formula & space group & case & theory & remark & result \\
\hline
bare Si(100), with buckled dimers (p(2×2)) & - & one impact of a neutral 25 eV Ne atom, incident along the normal, on a line that passes 1.79 Å from Si at the top and 0.84 Å from Si 1.4 Å below the top, slab at 0 K, at the moment of the greatest force on the projectile & r2SCAN+rVV10 on r2SCAN geometries & not checked against measurements; one trajectory, not a mean & potential energy U, with U = 0 for the slab at rest and the projectile infinitely far away 8.39 eV \\
hydrolytic Ti–N bond scission by H2O in aqueous solution (oxidised titanium nitride surface modelled as a Ti(OH)3-NHTi(OH)3 cluster) & - & hydrolysis pathway, in pure water, 3 extra water molecules treated explicitly & PBE0-D3(BJ)/SMD//B3LYP-D4 & this method missed its lab check; the metal has fewer neighbors than in many solids, so may react far more easily than its film; the metal may hold too few waters; ωB97M-V's barriers on metals are below measured ones; forms with a further bridge, which can be much lower, were left out & Δ‡G at 25 °C (greatest increase from the reactants or any preceding local minimum) 22.7 kJ mol⁻¹; log₁₀(k_TST/s⁻¹) per bond (pure H₂O, 25 °C) 8.8 \\
S at the Σ11 (113)[1-10] symmetric tilt grain boundary in fcc Ag & - & substituting on the most compressed Ag site, one solute atom per 0.70 nm² & DFT-r2SCAN & this method missed its lab check & segregation energy ΔE_seg from a bulk Ag substitutional site (negative if bound) 0.10 eV \\
dipalladium silicide & P-62m & Pd-site Li (LiPd), most stable of the symmetry-inequivalent sites & PBEsol on r2SCAN geometries & not checked against measurements & solution energy of Li relative to bulk Li and bulk Pd 0.03 eV \\
single substitutional C impurity in the surface plane of Ti(0001) & - & C moves off-site on relaxation & rev-vdW-DF2 & this method missed its lab check on pure metals; magnetic, but relaxed without spin; reference state: metastable, as a structure with a displaced host atom lies over 1 eV lower & solute segregation energy (zero at the corresponding site 4.5 Å deep, negative where this site is more stable) -1.45 eV \\
amorphous In-Ga-Zn-O (In:Ga:Zn = 1:3:2) & - & O atom (bonded to 1 Ga and 2 Zn; 3.33 Å from the defect) at an O vacancy with one H 2.1 Å away (charge -1; as H on metal; the missing O was bonded to 1 In, 1 Ga and 1 Zn; the metals nearest to the vacant site are Zn at 1.5 Å, Ga at 1.6 Å, In at 2.4 Å, Ga at 3.1 Å and Zn at 3.3 Å) & DFT-r2SCAN & not checked against measurements; a learned potential made the glass; the structure isn't a minimum in HSE06; metals trap two of the electrons, and in HSE06 such forms are almost never as stable as charge +1; without the cell's charged background, about 0.2 eV higher per unit of positive charge; with the core hole its sign may differ & initial-state O 1s core-level shift (CLS) from the mean O binding energy in the defect-free film -0.54 eV; initial-state ΔBE(O 1s) vs. the same atom without the defect -0.27 eV \\
V_O–N complex near the a-HfO2/a-InGa3Zn2O8 interface & - & 1.0 angstroms inside the HfO2 (amorphous) from interface 1 & DFT-r2SCAN & one site in one model; one charge is only metastable; the defect moves or rebonds away from this site; includes a wider rearrangement of the stack; the same calculation in HSE06 missed its lab check & (+4/+3) charge transition level above the VBM of amorphous InGa3Zn2O8 1.83 eV \\
monoclinic hafnium(IV) oxide & - & W-vacancy pair (WHf–VO), charge -2, spin 1, on the O site with 3 Hf at a mean 2.08 Å, about C1 symmetry, nucleus: Hf with 7 O at 2.05 to 2.26 Å, 3.73 Å from the atom with the most spin & DFT-HSE06 & hardly checked against measurements for such a metal; the ground state is unsure; the isotropic part lacks core polarization & isotropic component of the ¹⁷⁷Hf hyperfine tensor 5.44 MHz; axial part (A∥ − A_iso)/2 of the ¹⁷⁷Hf hyperfine tensor 0.28 MHz \\
Ge-H scission in the SiGe cluster model Ge(SiH3)3-H by H2O, assisted by H3PO4, in water & - & 3 extra explicit H2O, [etchant] = 1 M, direct route, no adduct & ωB97M-V/SMD//B3LYP-D4 & this method missed its lab check; ωB97M-V's barriers for Ge and SiGe are far above those from measured etch rates & Δ‡G at 25 °C (greatest increase from the reactants or any preceding local minimum) 150.2 kJ mol⁻¹; log10 of the reaction rate per bond in 1/s from the Eyring equation at 25 °C with 1 M etchant -13.5; base-10 logarithm of the second-order rate constant per bond in L/(mol·s) from the Eyring equation at 25 °C and infinite dilution -13.5 \\
gallium mononitride & - & B-In pair (BGa–InGa), lowest-energy structure taken separately for each charge & DFT-HSE06 & not checked against measurements & variation in defect formation energy with Fermi level at the top of the valence band, charge state +1, isotropic volume change of +1.5% -17 meV; change in defect formation energy at -2% biaxial strain in the (001) plane for charge state +1, with the Fermi level at the VBM -138 meV; change in defect formation energy at +2% biaxial strain in the (001) plane for charge state +1, with the Fermi level at the VBM 272 meV; change in defect formation energy at -1% strain under uniaxial stress along [100] for charge state +1, most favorable orientation, Fermi level at the VBM 5 meV; change in defect formation energy at +1% strain under uniaxial stress along [100] for charge state +1, most favorable orientation, Fermi level at the VBM 45 meV \\
elemental ruthenium & P63/mmc & Cu-F pair (Cu on Ru's site and F off-centre on a vacant Ru site), cell with 96 lattice sites, actual separation 3.57 Å, nominal site separation 4.27 Å, 3 bridging host atoms, F 3-fold coordinated to Ru & PBEsol on rescaled r2SCAN geometries & the same calculation in r2SCAN missed its lab check on indium's pairs in Cu and Ag; may include binding to the vacancy beside F & binding energy of the complex (positive if association is favoured) 0.028 eV \\
ordered In0.5Al0.5P & P-4m2 & In-site K (KIn) & DD-RSH-CAM & a further charge may be stable & lowest stable charge state -2 e \\
gaseous AlClBr2 & - & name: dibromochloroaluminium & binary-encounter-Bethe (BEB) theory on G0W0 levels//ωB97X-D3(BJ) & not checked against measurements & total ionization cross section at an incident electron energy of 100 eV 13.2 Å²; total ionization cross section at an incident electron energy of 200 eV 9.82 Å²; total ionization cross section at an incident electron energy of 500 eV 5.48 Å²; total ionization cross section at an incident electron energy of 1000 eV 3.25 Å² \\
N vacancy with added F near the Si3N4/Si(001) interface & - & 2.1 angstroms inside the Si3N4 (amorphous) from interface 1 & DFT-r2SCAN & one site in one model; a lower state of another sort isn't counted; includes a wider rearrangement of the stack; the defect moves or rebonds away from this site; not checked against measurements & BE relative to gas-phase atomic F (EF − EV = 0 in Si, positive = favorable binding) 7.50 eV \\
reaction SiF3-OSiH3 + CH3COOH (aq, Si-O cleavage, SiO2 cluster model) & - & 3 added explicit waters, c(etchant) = 1 mol/L, along the associative path & LC-ωPBE-D3(BJ)/SMD//B3LYP-D4 & this method missed its lab check & G_rel of the 3rd intermediate (adduct, T = 25 °C, zero at isolated reactants) 30.7 kJ mol⁻¹; Gibbs free energy change at 25 °C on going from the separated reactants to transition state 4 (breaking of the Si-O bond) 53.9 kJ mol⁻¹; free energy of the product complex with respect to the isolated reactants at 25 °C 31.3 kJ mol⁻¹ \\
iridium interstitial in amorphous Na2Si2O5 & - & charge state +2, averaged over the lowest-energy site in each cell & DFT-r2SCAN & a learned potential made the glass & Bader effective charge of Ir, positive for electron loss 0.94 e; spin moment of the whole cell (N↑ − N↓) 1 μ_B \\
MeCp-precovered Rh(111) (1.9 ligands/nm²) with adsorbed HI & - & slab cell with a surface area of 1.57 nm² & optB88-vdW//rev-vdW-DF2 & the same calculation in rev-vdW-DF2 missed its lab check on clean surfaces; a bond is so stretched that an adsorbate may be little more than its pieces; includes a transfer of charge that depends on the cell, and is probably overstated; an adsorbed state may be short-lived; the clean surface's cell may differ in width & adsorption energy difference from the bare surface (positive if weaker) -0.03 eV \\
hydroxylated α-cristobalite SiO2(101) (single silanols, 4.9 OH/nm²) & - & loss peak (mostly the O-H stretch of weakly hydrogen-bonded OH bonded to Si; the lower in wavenumber of 2 such) in the infrared difference spectrum (after less before, reacting groups only, field normal to the surface, 20 cm-1 line width) of the step Mo(CO)6 → Mo(CO)5* + CO, 1.6 nm² per periodic cell & r2SCAN+rVV10 & not checked against measurements; the product may have lower forms & infrared (IR) absorption intensity lost per simulation cell, as for one line of the same height 25 km/mol \\
O interstitial (O_i) near the interface, m-HfO2(001) on a-SiO2 & - & 2.1 Å into the monoclinic HfO2 from interface 1, bonded to 1 O at charge +2, bonded to 1 Hf + 2 Si at charge -2 & TASK & one site in one model; includes a wider rearrangement of the stack; the defect moves or rebonds away from this site; not converged with the cell's size; the same calculation in HSE06 missed its lab check & trap energy above the monoclinic HfO2 valence band, 0/-2 transition 2.02 eV \\
vacant Ga site near the interface of pseudomorphic Al0.25Ga0.75N on GaN(0001) & - & Ga-polar (0001) GaN/Al0.25Ga0.75N interface 1, 1.6 Å into the Al0.25Ga0.75N, site with 4 N bonds & DFT-HSE06 & one site in one model; a metastable level; a broken-symmetry spin state; this method missed its lab check & Et − Ev (+1/0), GaN 0.68 eV; (+1/0) charge transition level below the CBM of GaN 2.53 eV; Et − Ev (+1/0), Al0.25Ga0.75N 0.88 eV; (+1/0) charge transition level below the CBM of Al0.25Ga0.75N 2.83 eV \\
(10-10) surface of LaCl3 & - & top La atom (originally bonded to 8 Cl) carrying 1 NH2 (the surface has 1 Cl fewer), 1.96 nm² slab cell & r2SCAN+rVV10 & - & La Bader charge 2.14 e; summed ligand Bader charge -0.63 e; outward shift of the La atom -0.01 Å; shortest La–surface bond length 2.89 Å; number of remaining La–surface bonds 7 \\
substitutional N on an O site with added H near the amorphous Al2O3/amorphous InGa3Zn2O8 interface & - & 0.2 angstroms inside the InGa3Zn2O8 (amorphous) from interface 1 & TASK & one site in one model; a metastable level in HSE06; the glass itself may hold the carrier; the passivant doesn't stay bonded at the defect; its depth differs with its charge; the same calculation in HSE06 missed its lab check & (+1/0) charge transition level above the VBM of amorphous InGa3Zn2O8 0.03 eV \\
bare β-Si3N4(10-10) & - & C atom (in CH3In; bonded to 3 H and In) of reacted InMe3 (split into CH3In (on N) and 2 × CH3 (on Si)), coverage 0.76 per nm² & PBEsol ΔSCF on r2SCAN+rVV10 geometries & not checked against measurements; other products may be lower & C 1s CLS (ref.: C bonded to 3 H and In in InMe3 gas) 1.39 eV \\
vapor-phase oxidative addition (OA) step RhCl(CO) + HBr → RhHBrCl(CO) & - & - & ωB97M-V//ωB97X-D3(BJ) & this method missed its lab check on activation energies & activation enthalpy at 298 K relative to the separated reactants on the triplet surface 20.9 kJ mol⁻¹ \\